r²SCAN gives Be3Pd2Sc (P6/mmm) a density of 5.99 g/cm³, a cohesive energy of 4.45 eV/atom and a states at Fermi level of 0.552 per eV per atom.
r2SCAN+rVV10 gives K3SiF7 (P4/mbm) a density of 2.96 g/cm³, an energy above competing phases of 0 meV/atom and a cohesive energy of 4.63 eV/atom.